Simulation summary

DFT (PBEsol) run on MnAg3Zn4 in P4/mmm finished: magnetic moment per atom = 0.33 μ_B/atom
DFT (PBEsol) run on Fe4NiGa2 in R-3m, -0.75% equibiaxial strain in (0001) finished: magnetic moment per atom = 1.18 μ_B/atom
DFT (LDA) run on Ni7Si in Fm-3m finished: magnetic moment per atom = 0.26 μ_B/atom
DFT (PBEsol) run on YCrPd6 in P4/mmm (remark: not the ground state) finished: magnetic moment per atom = 0.33 μ_B/atom
HSEsol run on YCr2AlO6 in R3, R3 order with 100% unlike pairs finished: magnetic moment per atom = 0.60 μ_B/atom
DFT (PBEsol) run on Mn2Pd3 in I4/mmm, parallel (FM) spin order finished: magnetic moment per atom = 1.78 μ_B/atom
DFT (LDA) run on Fe2P2N3Br3 in P1 finished: magnetic moment per atom = 0.00 μ_B/atom
DFT (PBEsol) run on Ba2Fe2OSe2F2 in I4/mmm finished: magnetic moment per atom = 0.88 μ_B/atom
DFT (LDA) run on Rh4Fe in R-3m, at 4 GPa finished: magnetic moment per atom = 0.49 μ_B/atom
hybrid DFT (HSE06) run on La2FeNiO6 in R-3 (remark: doubtful: the run may have ended in a false, metastable or unconverged electronic or spin state) finished: magnetic moment per atom = 0.40 μ_B/atom
PBEsol+SOC run on UGa2 in P6/mmm (remark: doubtful: the cell's symmetry or starting geometry may have kept it from a lower structure) finished: magnetic moment per atom = 0.60 μ_B/atom [experimental value: saturation moment per atom 0.903 μB (AlB2 type, magnetization)]
HSE06+D3(BJ) run on C14H22CuN4 in P-1, under 1 GPa (remark: doubtful: the cell isn't fully relaxed) finished: magnetic moment per atom = 0.02 μ_B/atom
DFT (r2SCAN) run on B2 NiMn in Pm-3m, uniaxial strain ε = +2% along [001] finished: magnetic moment per atom = 2.40 μ_B/atom
optB88-vdW run on ordered Cu2Zn0.5Cd0.5O4 in F-43m finished: magnetic moment per atom = 0.00 μ_B/atom
LAK run on CrSn2O6 in P4_2/mnm finished: magnetic moment per atom = 0.22 μ_B/atom
DFT (r2SCAN) run on ScMn2In4 in I4/mmm finished: magnetic moment per atom = 1.00 μ_B/atom
DFT (r2SCAN) run on MoAu4 in C2/m finished: magnetic moment per atom = 0.00 μ_B/atom
DFT (PBEsol) run on HfNi7 in P-6m2 finished: magnetic moment per atom = 0.16 μ_B/atom
DFT (LDA) run on Fe2As2O7 in P2_1/c finished: magnetic moment per atom = 0.73 μ_B/atom
DFT (LDA) run on MnPd5Sb in P4/mmm finished: magnetic moment per atom = 0.62 μ_B/atom
DFT (r2SCAN) run on gamma-MnS in P6_3mc, under 6 GPa (remark: not the ground state) finished: magnetic moment per atom = 1.09 μ_B/atom
EV93 run on GdNiPb2 in P4/nmm finished: magnetic moment per atom = 1.77 μ_B/atom
AM05 run on Mn2Pd3Ni in C2/m, uniaxial strain ε = -1.6% along [010] finished: magnetic moment per atom = 1.53 μ_B/atom
DFT (r2SCAN) run on Cs2RuF6 in Fm-3m finished: magnetic moment per atom = 0.22 μ_B/atom